Crystal & System & Functional & Remark & Harmonic wavenumber (intensity-weighted mean) [cm-1] & Harmonic wavenumber with D in place of H [cm-1] \\
\hline
α-cristobalite SiO₂(101) with a single-silanol density of 4.9 nm⁻² & band of the antisymmetric deformation of CH3 bonded to Al (4 modes per cell) at the reacting site after the step Hf-O-H* + AlMe3 → Hf-O-AlMe2* + CH4 (earlier: HfCl4 binds at O-H and loses Cl as HCl, then H2O replaces the grafted group's Cl with OH, releasing HCl (three times)), in-plane cell area of 1.6 nm² & r²SCAN+rVV10 & such values missed their lab check in r2SCAN+rVV10; the product may have lower forms & 1444 & 1043 \\